triclinic In4Ag7Mg (space group #2) by r²SCAN => mean Bader charge (Mg) 1.53 e, mean Bader charge (Ag) -0.31 e, mean Bader charge (In) 0.16 e
K2NaYF6 (space group Fm-3m) by r²SCAN => mean Bader charge (K) 0.91 e, mean Bader charge (Na) 0.90 e, mean Bader charge (Y) 2.34 e, mean Bader charge (F) -0.84 e
tetragonal CrF3 (space group #127) by r²SCAN+U => mean Bader charge (Cr) 2.12 e, mean Bader charge (F) -0.71 e
orthorhombic Rh4NbMg3 (space group #47) by r²SCAN => mean Bader charge (Mg) 1.59 e, mean Bader charge (Nb) 1.34 e, mean Bader charge (Rh) -1.53 e